First-principles data

| compound | system | method | remark | result |
|---|---|---|---|---|
| amorphous Al2O3 with 7.2 OH per nm² | reaction SnCl4 → SnCl3* + Cl*, 1.11 nm² cell | rev-vdW-DF2//r²SCAN+rVV10 | not checked against measurements; one patch of a glass that a learned potential made; other bonds change too; the slab has a lower form | ΔEr for forming the adsorbed products from the non-interacting reactants -0.87 eV |
| amorphous TiO2 with 4.1 OH per nm² | reaction O-H* + Ru(EtCp)2 → O-Ru(EtCp)* + EtCpH (Ru(EtCp)2 = bis(ethylcyclopentadienyl)ruthenium) at a full inhibitor layer of butanethiol (bound by BuSH + OH* → C4H9S* + H2O; 2.7 per nm²), 1.46 nm² cell | r²SCAN+rVV10 | not checked against measurements; one patch of a glass that a learned potential made | ΔEr for forming the adsorbed products from the non-interacting reactants 0.72 eV |
| reaction Al(CH3)2F(a) → Al(CH3)2(a) + F(a) on Al-terminated γ-TiAl(110) | - | RPBE//rev-vdW-DF2 | this method puts whole depositions too far uphill | ΔE_rxn (species adsorbed separately) 0.58 eV |
| the reaction CCCHO* → CHCC* + O* on Rh(211) | - | r²SCAN+rVV10//rev-vdW-DF2 | not checked against measurements; the slab's lower magnetic state isn't used | ΔE_rxn (species adsorbed separately) -0.20 eV |
| vitreous Al2SiO5 | reaction Si-O + H2O → Si-OH + H-O of one molecule with one Si-O bond, single site chosen for a low-energy product: bond length 1.61 Å, Si under attack bound to 4 O, departing O bound to 1 Si and 1 Al with a bond angle of 113° | r²SCAN+rVV10 | this method missed its lab check on reaction energies; a learned potential made the glass; other bonds change too; the search is unsure in glasses with a metal | ΔE_rxn (vs. free molecule + empty glass, negative = favourable) -1.08 eV |
| methyl-terminated amorphous SiO2 with residual OH (2.8 Si-CH3 and 1.4 OH per nm²), a model of SiOCH | reaction C-H* + RuO4 → C-(RuO4·H)* at a full inhibitor layer of (dimethylamino)dimethyl(octyl)silane (bound by SiMe2(nOct)(NMe2) + H* → SiC10H23* + C2H7N; 0.7 per nm²), slab cell with a surface area of 1.45 nm² | HSE06-D3(BJ)//r²SCAN+rVV10 | not checked against measurements; one patch of a glass that a learned potential made; the slab may have a lower form | ΔEr for forming the adsorbed products from the non-interacting reactants -1.65 eV |
| chlorination of AlCl2* to AlCl3* by adsorbed scandocene chloride leaving Cp2Sc* on the Al/Sc-terminated (111) face of Al3Sc | - | r²SCAN+rVV10//rev-vdW-DF2 | this method puts whole depositions too far uphill | ΔE_rxn (species adsorbed separately) 0.26 eV |
| splitting of CH3NH* into CH3* + NH* on the mixed cobalt/silicon-terminated CoSi(100) surface | - | r²SCAN+rVV10//rev-vdW-DF2 | not checked against measurements; the slab's lower magnetic state isn't used | ΔE_rxn (species adsorbed separately) 0.09 eV |
| (0001) surface of ruthenium carrying 6.0 Cl per nm² on the terrace | etch step *RuO3 + *Cl → RuO3Cl(g) (the Ru is an adatom, and takes Cl from the terrace), A = 1.01 nm² per surface cell | r²SCAN+rVV10 | not checked against measurements; the product is barely a minimum | surface reaction energy before product desorption 0.98 eV |
| CCCHCO* dissociation into CHCO* and C2* on Mo(110) | - | rev-vdW-DF2 | not checked against measurements | ΔE_rxn (species adsorbed separately) -0.62 eV |
| *CF2O → *CF2 + *O over Ir(111) | - | r²SCAN+rVV10//rev-vdW-DF2 | not checked against measurements | ΔE_rxn (species adsorbed separately) 0.03 eV |
| elementary step *SiH2I → *SiHI + *H on tetragonal-phase MoSi2(110) with mixed Mo/Si termination | - | rev-vdW-DF2 | not checked against measurements | ΔE_rxn (species adsorbed separately) 0.16 eV |
| the reaction SiH3* → SiH2* + H* on Sc/Si-terminated ScSi(010) (axes c < a < b) | - | optB88-vdW//rev-vdW-DF2 | not checked against measurements; the program warned about an electronic state | ΔE_rxn (species adsorbed separately) -0.10 eV |
| AlHI2_ads → AlHI_ads + I_ads on aluminum-terminated Al3Ti(110) | - | RPBE//rev-vdW-DF2 | this method puts whole depositions too far uphill | ΔE_rxn (species adsorbed separately) 0.16 eV |
| vitreous Si3N4 | reaction Si-N + HF → Si-F + H-N of one molecule with one Si-N bond, lowest located in a site search for this bond type | PBE0-D3(BJ) on r²SCAN+rVV10 geometries | the same calculation in r2SCAN+rVV10 missed its lab check on reaction energies; a learned potential made the glass; the attacked bond doesn't fully break | ΔE_rxn (vs. free molecule + empty glass, negative = favourable) -1.94 eV |
| surface reaction CH3N_ads → CH2N_ads + H_ads on RhAl(110), Al/Rh termination | - | RPBE//rev-vdW-DF2 | not checked against measurements | ΔE_rxn (species adsorbed separately) 0.20 eV |